Simulation summary

Q: What does PBEsol give for strontium calcium fluoride (SrCa3F8) (space group Pm-3m) (+3% uniaxial strain parallel to [111])?
A: The volume is 14 Å³ per atom.

Q: What does PET-OMAD-S (machine-learned potential) give for K1 La1 Nb1 O6 Ti1 (space group F-43m)?
A: The volume is 12 Å³ per atom.